| formula | symmetry | system | method | remark | result | lab value |
|---|---|---|---|---|---|---|
| Ga7PAs5Sb | R3m | - | PET-OMat-S (machine-learned potential) | without LO-TO splitting | highest Γ-point phonon frequency 335 cm-1 | - |
| Zn2SeCl2 | P-3m1 | on the lattice of Zn2SCl2 | HSE06+D3 | - | calculated E_g^dir 2.490 eV | - |
| CaNbNO2 | P4mm | - | DFT (r2SCAN) | - | average volume per atom 14 Å³/atom | - |
| ZrIr2In | Fm-3m | - | PET-OMAD-S (machine-learned potential) | - | average volume per atom 17 Å³/atom | - |
| MgBi2O6 | P-31m | - | hybrid DFT (HSE06) | - | lowest ω_opt(Γ) (< 0 if imaginary) 57.67 cm-1 | - |
| AuPd2Sn2Sb | R-3m | - | hybrid DFT (HSE06) | doubtful | mean density of states in a window of roughly ±0.2 eV centred on E_F 0.362 states/eV per atom | - |
| Co2Ni2Ga3Hg | Fmmm | - | DFT (r2SCAN) | - | average volume per atom 13 Å³/atom | - |
| La2S2Te | Immm | - | DD-r2SCANH | - | calculated electronic band gap 3.3 eV | - |
| moganite (SiO2) | C2/c | +3% biaxial strain in the (100) plane | DFT (PBEsol) | - | strain energy E_s 3.058 meV atom⁻¹; mean in-plane normal stress in the tension-positive convention 1.211 GPa | - |
| Zn2Cd2SeS3 | P1 | - | DFT (PBEsol) | without LO-TO splitting | highest Γ-point phonon frequency 329 cm-1 | - |
| Li2CdSnSe2Te2 | C2 | - | hybrid DFT (HSE06) | - | average volume per atom 29 Å³/atom | - |
| Zr4TiHfN6 | P3m1 | - | r2SCAN-L | - | mean density of states in a window of roughly ±0.4 eV centred on E_F 0.341 states/eV per atom | - |
| ferroelectric orthorhombic zirconia | - | -1% biaxial strain in the (010) plane | rigid-ion Morse (force field) | - | strain energy E_s 3.915 meV atom⁻¹; mean in-plane normal stress in the tension-positive convention -5.577 GPa | - |
| GaAl2BAs4 | P3m1 | - | DFT (PBEsol) | - | elastic stiffness coefficient c44 35.68 GPa; Poisson's ratio (Hill) 0.266; empirical-model Hv 6.618 GPa; longitudinal sound speed in the polycrystalline material 5.582 km s⁻¹; S-wave velocity of the polycrystalline material 3.154 km s⁻¹; Debye temperature (elastic) 381.9 K | - |
| La2Rh4Zn5In | Cmmm | - | PET-OMat-S (machine-learned potential) | - | G_H 36.38 GPa; isotropic Young's modulus in the Voigt–Reuss–Hill (VRH) scheme 97.15 GPa; maximum zone-centre phonon frequency ω_max of the modelled cell 247.2 cm-1; Poisson's ratio (Hill) 0.335; longitudinal sound speed in the polycrystalline material 4.171 km s⁻¹; S-wave velocity of the polycrystalline material 2.078 km s⁻¹ | - |
| Hg3ZnSeTe3 | Pmm2 | - | SOGGA | without LO-TO splitting | highest Γ-point phonon frequency 186 cm-1 | - |
| BaHSI | P6_3mc | - | PET-OMAD-S (machine-learned potential) | - | G_H 7.35 GPa; isotropic Young's modulus in the Voigt–Reuss–Hill (VRH) scheme 19.39 GPa; elastic stiffness coefficient c11 29.89 GPa; elastic stiffness coefficient c12 17.29 GPa; elastic stiffness coefficient c13 9.79 GPa; elastic stiffness coefficient c33 28.07 GPa | - |
| Ir4Sn3Pb5 | P-43m | - | PET-MAD-S 1.6 (machine-learned potential) | - | ΔH_f -0.1 eV per atom | - |
| n = 3 Ruddlesden–Popper Sr4Ti3O10 | - | -0.8% biaxial strain in the (110) plane | DFT (r2SCAN) | - | strain energy E_s 1.728 meV atom⁻¹; mean in-plane normal stress in the tension-positive convention -2.785 GPa | - |
| LiCuTe | F-43m | - | mBJ | - | m_h* (harmonic average over directions) 0.416 m_0 | - |
| Li2PbF6 (lithium hexafluoroplumbate) | P-31m | - | DFT-LDA | - | incompressibility 72 GPa | - |
| PbCl2 | P21/m | +1% biaxial strain in the (100) plane | vdW-DF2 | - | calculated E_g^dir 3.511 eV | unstrained PbCl2 (orthorhombic, Pnma): band gap 4.86 eV (5 K, from n=1 and n=2 excitons, assumed hydrogenic, exciton series) |
| MgHgS2 | I-42d | - | DFT (r2SCAN) | - | electron effective mass m* 0.21 m_0 | - |
| Cs2AlCl5 | P4/mmm | - | PET-MAD-S 1.6 (machine-learned potential) | - | ΔH_f -2.1 eV per atom | - |
| Cu2CdIn2Se3S2 | Cm | - | DFT (r2SCAN) | - | ρ_calc 5.342 g/cm^3; average nearest-neighbor distance 2.407 Å; unit-cell parameter a 21.25 Å; unit-cell parameter b 4.077 Å; c 5.733 Å; β angle of the conventional unit cell 105.4 deg | - |
| PbBi2SnO6 | R3 | - | DFT (PBEsol) | without LO-TO splitting | highest Γ-point phonon frequency 545 cm-1 | - |
| Nb2Mo5W | I4/mmm | - | DFT (r2SCAN) | - | average volume per atom 16 Å³/atom | - |
| YAg2Zn2 | I4/mmm | -2.4% biaxial strain in the (110) plane | hybrid DFT (HSE06) | without LO-TO splitting | highest Γ-point phonon frequency 241 cm-1 | - |
| PdCuSb2 | P-3m1 | - | hybrid DFT (HSE06) | - | average volume per atom 20 Å³/atom | - |
| MnNiSe2 | P-4m2 | - | SCAN+rVV10 | doubtful: it relaxed to a cell whose proportions differ from the given one's by over 8% | net magnetic moment μ 0.8 μB per atom | - |
| TiSiO4 (titanium orthosilicate) | I-4 | - | MS-B86bl | - | calculated electronic band gap 4.4 eV | - |
| MgVO3 | Cmcm | -3% uniaxial strain along [001] | HISS | without LO-TO splitting | highest Γ-point phonon frequency 1043 cm-1 | - |